Calculated properties

compound  symmetry  case  theory  intrinsic resistivity at 300 K [μΩ·cm]
tetragonal CaAg$_4$Zn$_2$  I4/mmm, no. 139  -  r²SCAN  12.0
Hf2LiGa  Fm-3m  -  PBEsol  26.3
tetragonal LaZn$_4$Ag$_2$  I4/mmm, no. 139  -  PBEsol  18.8
tetragonal Zr$_6$IrPd  I4/mmm, no. 139  with the lattice vectors of Ti$_6$IrPd  r²SCAN  28.3
tetragonal HfPt$_2$Cu  P4/mmm, no. 123  -  PBEsol  25.2
CaLa3Al8  P3m1  -  r²SCAN  66.6
hexagonal TiCuIn  P6$_3$/mmc, no. 194  -  PBEsol  33.4
tetragonal ordered RuGe$_{0.5}$Sn$_{0.5}$  P4/mmm, no. 123  -  r²SCAN  10.4
cubic Mg$_2$PdAg  Fm$\bar{3}$m, no. 225  -  PBEsol  4.2
tetragonal CaTaIr$_2$Al  I$\bar{4}$m2, no. 119  -  PBEsol  42.0
tetragonal LaZn$_2$Al$_2$  P4/mmm, no. 123  -  r²SCAN  16.0
tetragonal MgScZr  P4/nmm, no. 129  -  r²SCAN  42.6
tetragonal La$_2$AuO$_2$  I4/mmm, no. 139  -  r²SCAN  26.7
tetragonal KIn$_4$  I4/mmm, no. 139  -  PBEsol  19.1
orthorhombic CaZn$_2$GaAl  Imm2, no. 44  with the lattice vectors of LaZn$_2$GaAl  r²SCAN  12.4
Ag2Cu3  C2/m  -  r²SCAN  2.3